Simulation summary

Ca4TeS3 [I4/mmm] was studied in TDDFT on the F centre (PBE0, in an embedded cluster), where its average TD-DFT excitation energy of the F-center absorption band equals 2.73 eV, its photon energy hν of the lowest F-centre band component (TDDFT) equals 2.66 eV and its F-band splitting from TDDFT equals 0.10 eV.
Within TDDFT on the F centre (PBE0, in an embedded cluster), tetragonal RbNaS [P4/nmm, tetragonal] is found to have an average TD-DFT excitation energy of the F-center absorption band of 2.58 eV, a photon energy hν of the lowest F-centre band component (TDDFT) of 2.437 eV and a F-band splitting from TDDFT of 0.22 eV.
Within TDDFT on the F centre (PBE0, in an embedded cluster), tetragonal Sr2OSe [P4/nmm, tetragonal] is found to have an average TD-DFT excitation energy of the F-center absorption band of 2.33 eV, a photon energy hν of the lowest F-centre band component (TDDFT) of 2.14 eV and a F-band splitting from TDDFT of 0.60 eV.
Within TDDFT on the F centre (PBE0, in an embedded cluster), tetragonal Rb2CaF4 [I4/mmm, tetragonal] is found to have an average TD-DFT excitation energy of the F-center absorption band of 3.00 eV, a photon energy hν of the lowest F-centre band component (TDDFT) of 2.75 eV and a F-band splitting from TDDFT of 0.75 eV.